formula	symmetry	functional	result	experiment
Mg$_3$As$_2$ (trimagnesium diarsenide)	I4$_1$/acd	DFT-HSE06	calculated smallest direct gap 1.93 eV	Mg3As2 (cubic, Ia-3): band gap = 2.6 eV
Ag6Cd3Sb4Se9S3	P1	DFT-HSE06	calculated smallest direct gap 1.54 eV; calculated band gap in the presence of spin-orbit coupling 1.47 eV	-
V$_3$Mo$_7$Se$_{18}$	R-3m	DFT-HSE06	calculated smallest direct gap 1.06 eV	-
Pd$_2$Al$_2$O$_7$	C2/m	DFT-HSE06	calculated smallest direct gap 3.27 eV	-
LiYMgWN4	Pc	DFT-HSE06	calculated smallest direct gap 4.39 eV; calculated band gap in the presence of spin-orbit coupling 4.10 eV	-
NiAs$_2$O$_6$	P-31m	r2SCAN+U+rVV10	calculated smallest direct gap 3.77 eV; calculated band gap in the presence of spin-orbit coupling 3.42 eV	-
Zn$_4$SiO$_6$	P3	DFT-HSE06	calculated smallest direct gap 3.92 eV; ρ$_{calc}$ 4.56 g/cm^3; E$_{hull}$ (compound itself excluded from the hull) 39 meV per atom	-
GeSeS	Pmmn	DFT-HSE06	calculated smallest direct gap 1.10 eV; calculated band gap in the presence of spin-orbit coupling 0.88 eV	-
CaAl$_2$SiS$_6$	Cccm	DFT-HSE06	calculated smallest direct gap 4.38 eV	-
Li2ThWN4	Pc	DFT-r2SCAN	calculated smallest direct gap 2.80 eV	-
Bi$_2$O$_3$ (bismuth sesquioxide)	Pnma	r2SCAN+rVV10	calculated smallest direct gap 3.20 eV	Bi2O3 (β, tetragonal, P-421c): band gap = 2.58 eV
ZrTaONS$_2$	P2$_1$	DFT-HSE06	calculated smallest direct gap 3.24 eV; calculated band gap in the presence of spin-orbit coupling 2.70 eV	-
Ag$_3$SnGe$_3$SiP$_6$	Cm	DFT-HSE06	calculated smallest direct gap 0.72 eV	-
AgBiGe2Se4	Cm	DFT-HSE06	calculated smallest direct gap 0.98 eV	-
CaGeTe2	R-3m	DFT-HSE06	calculated smallest direct gap 2.08 eV; calculated band gap in the presence of spin-orbit coupling 1.86 eV	-
LiMg$_4$Ru$_2$H$_{13}$	P6$_3$/mmc	DFT-HSE06	calculated smallest direct gap 4.53 eV; calculated band gap in the presence of spin-orbit coupling 4.49 eV	-